Simulation summary

crystal  space group  system  functional  remark  ionization potential [eV]
tetragonal C2 Mg1  P4$_{2}$/mnm, no. 136  (110) facet, film thickness 13.9 Å  r2SCAN  -  6.60
Al2GeTe  I-42d  (110) surface, 6.3 Å film  r2SCAN  -  5.09
monoclinic Hf1 S4 Ti1  P2$_{1}$, no. 4  (100) facet, film thickness 17.4 Å  HSE12  -  6.82
As2 Ba1 Ni1 Ti1  -  (100)-cut slab, ≈12-Å-thick layer  HSE06  doubtful  3.80
monoclinic Np1 O5 Se1  P2$_{1}$/m, no. 11  2D form, 2 layers thick  HSE06+D3(BJ)  doubtful: the result may owe much to the strain of another method's geometry  7.91
SbSeCl  -  sheet  mBEEF  -  6.38
monoclinic Pb1 S1 Se1 Sn1  P2$_{1}$/m, no. 11  (010) facet, film thickness 4.2 Å  HSE12s  -  5.19
monoclinic Mo2 Se1 Te3  P2/m, no. 10  2D form, 2 layers thick  HSE12  -  5.54